Simulation summary

NbMo (space group Pm-3m, no. 221)
functional: PBEsol
Poisson's ratio (Hill average): 0.333
longitudinal speed of sound in a polycrystal: 6.030 km/s
transverse speed of sound in a polycrystal: 3.016 km/s
elastic Debye temperature: 397.6 K
elastic constant C11: 407.9 GPa
elastic constant C12: 148.1 GPa
measured: Nb0.5Mo0.5 (alloy, bcc, Im-3m): Debye temperature 380 K (calorimetric)